Simulation summary

Formula  Space group  System  Functional  Result
La7PN5  Cmcm, #63  -  r2SCAN meta-GGA  elastic modulus c11 173 GPa; elastic modulus c12 60.4 GPa; elastic modulus c13 66.2 GPa; elastic modulus c22 161 GPa; elastic modulus c23 73.4 GPa; elastic modulus c33 150 GPa
MgPd7Sb2  I4/mmm, #139  121Sb Mössbauer resonance  r2SCAN meta-GGA  antimony isomer shift referenced to InSb 1.40 mm/s; signed quadrupole coupling constant (QCC) of Sb 3.48 mm/s; Sb-site Vzz -7.94 ×10²¹ V/m²; ηQ(Sb) 0.00
C10H10N2NaO4ReS2  P-1, #2  -  r2SCAN+rVV10  compression modulus 18 GPa
Hf2GeSb  P63/mmc, #194  -  r2SCAN meta-GGA  Drude plasma energy ħΩ_p 3.87 eV; Fermi-surface rms average of vF 4.81 ×10⁵ m/s; ρ·λ 16.7 ×10⁻¹⁶ Ω m²; plasma frequency along the direction where it is lowest 2.16 eV; ωp,max 4.48 eV; ρ0λ along the best axis 12.4 ×10⁻¹⁶ Ω m²
Ti2PdCuGa2  P-6m2  -  r2SCAN meta-GGA  ε2^inter(3 eV) 11; ε2^inter(5 eV) 13
Cu2AgZn2Ga2  C2/m, #12  -  r2SCAN meta-GGA  magnitude of CQ(Ga) 18.0 MHz; maximum gallium nuclear quadrupole resonance (NQR) frequency 9.11 MHz
K6Fe2O5  Cm, #8  -  r2SCAN+U  band gap pressure coefficient 75.5 meV/GPa; calculated dE_g/d ln V -2.61 eV; calculated hydrostatic deformation potential of the lowest direct gap (dE/d ln V) -2.61 eV; volume dependence of the magnetic moment, ∂ln m/∂ln V 0.06; bulk modulus 34.6 GPa
GaGeMoO6  P42nm, #102  -  HSE06 hybrid DFT  calculated minimum direct band gap 2.45 eV